DFT results

orthorhombic Pt2YGe in Cmcm, #63
functional: DFT (r2SCAN)
mean atoms-in-molecules (AIM) charge on Y: 1.81 e
mean atoms-in-molecules (AIM) charge on Pt: -1.02 e
mean atoms-in-molecules (AIM) charge on Ge: 0.23 e

rhombohedral Fe2LiKCs4F12 in R-3m, #166
functional: r2SCAN+U
mean atoms-in-molecules (AIM) charge on Cs: 0.93 e
mean atoms-in-molecules (AIM) charge on K: 0.89 e
mean atoms-in-molecules (AIM) charge on Li: 0.91 e
mean atoms-in-molecules (AIM) charge on Fe: 2.11 e
mean atoms-in-molecules (AIM) charge on F: -0.81 e

orthorhombic PtGeAs in Pbca, #61
functional: DFT (r2SCAN)
mean atoms-in-molecules (AIM) charge on Pt: -0.60 e
mean atoms-in-molecules (AIM) charge on Ge: 0.62 e
mean atoms-in-molecules (AIM) charge on As: -0.02 e

monoclinic Sn3Ag2Te4 in C2/m, #12
functional: r2SCAN+rVV10
mean atoms-in-molecules (AIM) charge on Ag: 0.14 e
mean atoms-in-molecules (AIM) charge on Sn: 0.72 e
mean atoms-in-molecules (AIM) charge on Te: -0.61 e

NbFe4Al in F-43m
functional: DFT (r2SCAN)
mean atoms-in-molecules (AIM) charge on Nb: 0.90 e
mean atoms-in-molecules (AIM) charge on Fe: -0.47 e
mean atoms-in-molecules (AIM) charge on Al: 1.00 e

NbV3Ru2 in Cmmm
functional: DFT (r2SCAN)
mean atoms-in-molecules (AIM) charge on Nb: 0.12 e
mean atoms-in-molecules (AIM) charge on V: 0.83 e
mean atoms-in-molecules (AIM) charge on Ru: -1.31 e

CaTi2Pd9 in P4/mmm
functional: DFT (r2SCAN)
mean atoms-in-molecules (AIM) charge on Ca: 1.31 e
mean atoms-in-molecules (AIM) charge on Ti: 1.59 e
mean atoms-in-molecules (AIM) charge on Pd: -0.50 e

Au6In2Sn in C2/m
functional: DFT (r2SCAN)
mean atoms-in-molecules (AIM) charge on Au: -0.43 e
mean atoms-in-molecules (AIM) charge on In: 0.86 e
mean atoms-in-molecules (AIM) charge on Sn: 0.83 e